First-principles data

compound; symmetry; system; method; remark; result; experiment
H/Si(100)-(2×1) at one H per dimer atom; -; "reaction Si-H* + Hf(NMe2)4 → Si-NMe2* + HfH(NMe2)3 (Hf(NMe2)4 = tetrakis(dimethylamido)hafnium) at a full inhibitor layer of butylphosphonic acid (bound by BuPO3H2 + H* → PC4H10O3* + H2; 5.1 per nm²), A = 1.18 nm², P = 10 Pa"; transition-state theory on HSE06-D3(BJ)//r²SCAN+rVV10; "not checked against measurements; a surface atom is drawn up, over an unknown barrier; from a constrained structure, not a true saddle; other bonds change too; the final products' energy is unknown; with estimated vibrations"; "log10 of the net rate per site in s⁻¹ at 150 °C, ignoring competing reactions -72.6; log10 of the net rate per site in s⁻¹ at 250 °C, ignoring competing reactions -59.7; log10 of the net rate per site in s⁻¹ at 350 °C, ignoring competing reactions -51.0"; -
diamond-cubic Ge; Fd-3m, no. 227; Al_Ge center, Δμ_i = 0 for all elements, relative to the elemental phases; rev-vdW-DF2 with HSE06 band edges; "an unsure finite-size correction; not checked against measurements"; "formation energy ΔE_f with the Fermi level at the center of the bandgap -0.04 eV; q minimizing the formation energy E_f(q) at E_F = E_g/2 above the VBM -1 e"; -
gaseous InMe2(vinyl); -; name: dimethyl(vinyl)indium; ωB97M-V without VV10//ωB97X-D3(BJ); not checked against measurements; static electronic polarizability (α_xx + α_yy + α_zz)/3 13.3 Å³; -
bare (110) face of molybdenum; -; full inhibitor layer of N,N-dimethylaniline (bound by PhNMe2 → C8H10N* + ½ H2), 1.54 nm² supercell, coverage of 2.0 molecules/nm²; r²SCAN+rVV10; this method missed its lab check on layers' densities and losses; "mean ΔE_r per molecule -3.11 eV; energy change on re-adsorption of the most loosely bound inhibitor molecule -2.73 eV"; -
a-Ga2O3; -; "O atom (bonded to 3 Ga; to 4 Ga without the defect; 2.93 Å from the defect) at an O vacancy (charge +2; the missing O was bonded to 3 Ga; nearest metals Ga at 2.4 Å, Ga at 2.4 Å, Ga at 3.0 Å, Ga at 3.2 Å and Ga at 3.5 Å)"; r²SCAN; "such values missed their lab check; a learned potential made the glass; includes a lasting rearrangement of the glass"; "C_Q(¹⁷O) -3.67 MHz; electric field gradient asymmetry parameter 0.55"; -
bare m-ZrO2(-111) surface; -; etch step NF3(g) → 2 F (each on 1 Zr) + F (on 2 Zr) + N (on 1 O), which forms NO, where the NO is held as a cation (NF3 breaking its N-F bond), A = 1.33 nm² per surface cell; transition-state theory on r²SCAN+rVV10; not checked against measurements; "base-10 logarithm of the forward rate per unoccupied site in s⁻¹, from the gas at 1 Torr, 25 °C 4.7; base-10 logarithm of the forward rate per unoccupied site in s⁻¹, from the gas at 1 Torr, 250 °C 3.4; base-10 logarithm of the forward rate per unoccupied site in s⁻¹, from the gas at 1 Torr, 600 °C 2.9; log10 of the first-order rate constant in s⁻¹ for reaction of the adsorbed reactant at 25 °C 8.5; log10 of the first-order rate constant in s⁻¹ for reaction of the adsorbed reactant at 250 °C 10.1; log10 of the first-order rate constant in s⁻¹ for reaction of the adsorbed reactant at 600 °C 11.0"; -
gaseous CS2; -; name: carbon disulfide; ωB97X-D3(BJ); -; "harmonic wavenumber of normal mode 1 of 4 in order of increasing frequency 420 cm⁻¹; harmonic wavenumber of normal mode 2 of 4 in order of increasing frequency 421 cm⁻¹; harmonic wavenumber of normal mode 3 of 4 in order of increasing frequency 703 cm⁻¹; harmonic wavenumber of normal mode 4 of 4 in order of increasing frequency 1597 cm⁻¹"; -
CuAu-ordered AlGaAs2; P-4m2, no. 115; Ta_Al center, alloy with an ordered atomic arrangement; HSE; -; "zero-phonon line for electron capture in charge state +1 1.02 eV; Franck–Condon relaxation energy on electron trapping by the +1 charge state 0.11 eV; emission peak energy for radiative electron capture in charge state +1 0.91 eV; emission bandwidth at 300 K for electron capture by a center of charge +1 0.17 eV"; -
gaseous W(PF3)2; -; name: bis(trifluorophosphine)tungsten; r²SCAN-D4//ωB97X-D3(BJ); "not checked against measurements; a ground state's spin is unsure"; adiabatic IE 7.14 eV; -
gaseous SiBr3⁻; -; singlet, anion of: tribromosilyl radical; ωB97X-D3(BJ); -; "harmonic wavenumber of normal mode 1 of 6 in order of increasing frequency 93 cm⁻¹; harmonic wavenumber of normal mode 2 of 6 in order of increasing frequency 93 cm⁻¹; harmonic wavenumber of normal mode 3 of 6 in order of increasing frequency 132 cm⁻¹; harmonic wavenumber of normal mode 4 of 6 in order of increasing frequency 330 cm⁻¹; harmonic wavenumber of normal mode 5 of 6 in order of increasing frequency 330 cm⁻¹; harmonic wavenumber of normal mode 6 of 6 in order of increasing frequency 366 cm⁻¹"; -
adsorbate-free Cu (111) facet; -; P atom (bonded to 3 Cl, and to Cu of the surface) of intact adsorbed PCl3, coverage = 1.14/nm2; PBEsol ΔSCF on r²SCAN+rVV10 geometries; "not checked against measurements; at best metastable, as a reacted form is lower"; P 2p3/2 chemical shift from phosphorus bonded to 3 Cl in the free PCl3 molecule, vacuum-referenced by adding the adsorbate-free surface's work function -2.57 eV; -
CH2CH* → CH2* + CH* on Si-terminated NiSi2(111); -; -; optB88-vdW//rev-vdW-DF2; the same calculation in rev-vdW-DF2 missed its lab check; intrinsic activation energy of the surface step, from the adsorbed reactant 1.98 eV; -
amorphous SiO2 with 4.1 OH per nm²; -; "(cyclopentadienyl)tris(dimethylamido)hafnium adsorbed on a full inhibitor layer of HCOOH (bound by HCOOH + OH* → CHO2* + H2O; 4.1 per nm²), less one molecule per cell,, 1.45 nm² cell"; transition-state theory on ωB97M-V//r²SCAN+rVV10; "not checked against measurements; one patch of a glass that a learned potential made; the slab has a lower form; with estimated vibrations"; "activation energy for molecular desorption from the Arrhenius equation at 250 °C 1.04 eV; base-10 logarithm of the rate constant for desorption of the intact molecule in s⁻¹ at 150 °C 6.7; base-10 logarithm of the rate constant for desorption of the intact molecule in s⁻¹ at 250 °C 9.1; base-10 logarithm of the rate constant for desorption of the intact molecule in s⁻¹ at 350 °C 10.7"; -
amorphous Ta2O5 film surface with an areal OH density of 4.7/nm²; -; "reaction MoCl5 → MoCl4* + Cl* at a full inhibitor layer of ethanol (bound by EtOH + OH* → C2H5O* + H2O; 4.7 per nm²), less one molecule per cell,, A = 1.27 nm², P = 10 Pa"; transition-state theory on r²SCAN+rVV10; "not checked against measurements; from a constrained structure, not a true saddle; one patch of a glass that a learned potential made; the slab has a lower form; with estimated vibrations"; "log10 of the pre-exponential factor for the reaction from the adsorbed state in s⁻¹ at 400 °C 13.2; base-10 logarithm of the unimolecular rate constant from the adsorbed state in s⁻¹ at 400 °C 4.0"; -
wurtzite GaN; P63mc; interstitial Au, net spin 0 μB at charge +1 and 1 μB at charge 0, in a metastable form at charge +1; HSE; "one vibration describes it poorly; from an extrapolated curve; such barriers missed their lab check, and real ones can be far lower"; "Marcus barrier for electron capture in charge state +1 0.13 eV; Marcus activation energy for hole capture by the defect in charge state 0 0.93 eV"; -
Cl_O in low-density a-InGaZnO4 (5.24 g/cm³); -; O position with first-shell Zn at 1.99, 2.00 Å and In at 2.05, 2.16 Å in the undefected host, E_F at the CB minimum, (1/2)Cl2 and (1/2)O2 as energy references; r²SCAN; "a learned potential made the glass; not checked against measurements; one site in one model; the ion has left its site, so it's more like an interstitial near a neutral vacancy; in a larger cell the conduction band may take its electrons"; defect formation energy E^f[X^q] for q = -1 2.81 eV; -
porous organosilica glass (SiCOH) with Me/Si = 2/3 (simulation cell: Si27C18O45H54); -; one triplet O2 molecule, in the limiting constriction of one cell, whose centre lies 2.79 Å from the nearest atom of the undistorted network, shortest contact 2.81 Å for O···H; r²SCAN+rVV10; "not checked against measurements; the glass is a bond-switching model; the search can miss sites where the gas takes an electron or reacts; the top is approximate, as no saddle converged"; "percolation barrier for permeation through the glass, measured from the free gas -0.14 eV; diffusion activation energy E_D (maximum along the most favourable pathway through the glass, measured from the most stable site) 0.10 eV; ZPE correction to the permeation barrier 0.01 eV"; -
ionizing collision of an electron with a free SiBr2I2 molecule producing SiBr2I + I⁺ + 2e; -; -; ωB97M-V//ωB97X-D3(BJ); not checked against measurements; 0 K thermochemical threshold energy 13.20 eV; -
amorphous Si2N2O terminated with 1.7 NH2, 3.4 OH and 3.4 NH groups per nm²; -; "etch step (*NH)(*O)SiF2 + HCl(g) → (*O)SiClF2···*NH2 (HCl adding across the Si-N back bond; once the site has reacted with 1 HF), Si site with initial bond lengths Si–F 1.58 and 1.60 Å, Si–O 1.62 Å, Si–N 1.68 Å, 1.18 nm² cell"; r²SCAN+rVV10; "not checked against measurements; its edge-sharing tetrahedra may be unusually reactive; one patch of a glass that a learned potential made; one site of one small amorphous model; other bonds change too; the surface is metastable, as it has a lower form"; reaction energy ΔE_r (product relative to isolated reactants) -0.35 eV; -
single Sb atom on freestanding pristine monolayer 1H-WSe2; -; -; HSE06+rVV10 on r²SCAN+rVV10 geometries; the same calculation in r2SCAN+rVV10 missed its lab check; "E_sheet + E_free atom − E_sheet+atom at the most stable site 0.31 eV; energy at the penetration transition state, referenced to the free atom 4.85 eV"; -
electron-impact dissociative attachment of HfH2 gas forming HfH and H⁻; -; -; B2GP-PLYP-D3(BJ)//ωB97X-D3(BJ); not checked against measurements; 0 K thermochemical threshold energy 2.31 eV; -
zinc-blende GaP; F-43m, no. 216; Ti_Ga center; DD-RSH-CAM; "less sure for a partly filled d or f shell; this method missed its lab check"; "(+/0) CTL above the VBM 0.53 eV; (+/0) CTL below the CBM 1.78 eV; (0/-) CTL above the VBM 1.62 eV; (0/-) CTL below the CBM 0.69 eV"; GaP (F-43m): defect level above the valence band 1 eV (for Ti, donor, Ti3+/Ti4+, Ga site, capacitance spectroscopy), defect level above the valence band 1 eV (for Ti, donor, substitutional, DLTS and DLOS), defect level below the conduction band 0.5 eV (for Ti, acceptor)
AuNi3Si6; R-3m, no. 166; geometry optimized at the r²SCAN level; HSE06 + Boltzmann transport with a constant relaxation time; "the same calculation in r2SCAN missed its lab check on Hall coefficients for a constant mean free path; so anisotropic that a polycrystal's value can lie far from the mean"; "295 K ordinary Hall coeff. (low field, B along a, − for electrons, + for holes) 3.29 ×10⁻¹⁰ m³/C; ordinary weak-field Hall coefficient at 295 K with the field along the c axis (negative for electron-like carriers) 2.17 ×10⁻¹⁰ m³/C; orientationally averaged weak-field ordinary Hall coefficient at 295 K 2.92 ×10⁻¹⁰ m³/C"; -
TiB2; P6/mmm, no. 191; Al diffusion by exchange with a vacancy, replacing titanium, with a titanium-site vacancy as its partner; HSE06 on r²SCAN geometries; "not checked against measurements; a hybrid on so coarse a k-mesh is unreliable in a metal; activation energies built on it missed their lab check"; migration energy in the (001) plane 5.79 eV; -
solid Mo(C9H14Si)2 (C9H14Si has SMILES C[Si](C)(C)c1ccccc1); -; molecular crystal, space group P212121, 4 formula units per primitive cell, hypothetical packing copied from the Cr analogue; rev-vdW-DF2; -; "mean Mo–C bond distance 2.288 Å; shortest intermolecular C···H distance 2.56 Å; shortest intermolecular C···C distance 3.40 Å; shortest intermolecular H···H distance 2.30 Å"; -
aqueous conversion of [Ce(OH)4(H2O)2] (distorted octahedral, singlet) to [Ce(OH)4(H2O)3] (pentagonal bipyramidal, singlet); -; atom balance closed with H2O(liq); PBE0-D3(BJ)/SMD//B3LYP-D4 with no outer waters; not checked against measurements; standard free energy change ΔG° at 25 °C 24.3 kJ mol⁻¹; -
gas-phase dissociation TeMe(SH) → Te(SH) + CH3; -; -; CCSD(T)//ωB97X-D3(BJ); not checked against measurements; ΔE_diss(0 K) 2.17 eV; -
bare (110) face of tantalum; -; MoCl5 adsorbed, A = 1.23 nm², P = 10 Pa; transition-state theory on optB88-vdW//r²SCAN+rVV10; "not checked against measurements; a lower, reacted state exists"; log10 of the equilibrium fractional coverage of the molecular (non-dissociated) precursor state at 250 °C, ignoring its reactions 0.0; -
one Al atom adsorbed on a freestanding 1H-MoS2 monolayer bearing one upper-surface V_S, at 6% biaxial tension; -; -; HSE06+rVV10 on r²SCAN+rVV10 geometries; the same calculation in r2SCAN+rVV10 missed its lab check; "E_sheet + E_free atom − E_sheet+atom at the most stable site 4.06 eV; energy at the penetration transition state, referenced to the free atom -2.59 eV; most favorable site energy, adatom on the perfect sheet as reference -1.31 eV; energy at the through-sheet saddle point with respect to an adatom on the defect-free sheet 0.16 eV"; -
corundum (Al2O3); -; Zn_Al center, q = -1, n_def = 1 × 10²⁰ cm⁻³, no scattering by free carriers; HSE06 (partly with r²SCAN force constants) + T-matrix and Boltzmann transport; "the same calculation in r2SCAN missed its lab check on dopants that give free carriers; the defect's scattering is probably a little low"; "average rate of phonon scattering by defects at 2 THz from bond-stiffness changes alone 0.12 ns⁻¹; average rate of phonon scattering by defects at 3 THz from bond-stiffness changes alone 0.63 ns⁻¹; average rate of phonon scattering by defects at 4 THz from bond-stiffness changes alone 2.2 ns⁻¹; average rate of phonon scattering by defects at 6 THz from bond-stiffness changes alone 31 ns⁻¹; average rate of phonon scattering by defects at 8 THz from bond-stiffness changes alone 65 ns⁻¹; average rate of phonon scattering by defects at 12 THz from bond-stiffness changes alone 99 ns⁻¹"; -
Y adatom on Al/Y-terminated C15 Al2Y(110); -; most stable termination, unreconstructed; RPBE; "the same calculation in r2SCAN missed its lab check on pure metals' adatoms; its lowest form is Y on Al's site plus Al adatom; uses lower magnetic states in which it wasn't relaxed; this ideal face wouldn't be stable in equilibrium"; "migration energy E_m for motion along [-110] 1.61 eV; sum of formation and migration energies for diffusion along [-110], stoichiometric composition at 300 °C 1.96 eV; migration barrier along [-110] relative to the lowest metastable state on the path 1.28 eV"; -
N_O in amorphous In-Ga-Zn-O (In:Ga:Zn = 1:1:2); -; first coordination shell of the O site before defect formation: Zn 1.98 Å, In 2.11 Å, Zn 2.13 Å, In 2.21 Å; HSE; "a learned potential made the glass; not checked against measurements, and a related check on crystals missed; a single hole may be bound too weakly; one site in one model"; "(+/0) CTL below the CBM 0.68 eV; (0/-) CTL below the CBM 1.05 eV; (+/0) CTL above the VBM 1.71 eV; (0/-) CTL above the VBM 1.35 eV"; -